When Cd3SbBr3 (space group Pm) (on the lattice of Cd3SbI3) is calculated with MACE-MPA-0 (machine-learned potential), the shear modulus (Hill average) is 4.06 GPa, the Young's modulus (Hill average) is 10.37 GPa, the Poisson's ratio (Hill average) is 0.277, the longitudinal speed of sound in a polycrystal is 1.859 km/s, the transverse speed of sound in a polycrystal is 1.032 km/s and the elastic Debye temperature is 97.31 K. When PdZn8 (space group I4/mmm) is calculated with MACE-MPA-0 (machine-learned potential), the shear modulus (Hill average) is 23.10 GPa, the Young's modulus (Hill average) is 63.25 GPa, the elastic constant C11 is 111.1 GPa, the elastic constant C12 is 64.20 GPa, the elastic constant C13 is 67.23 GPa and the elastic constant C33 is 106.1 GPa.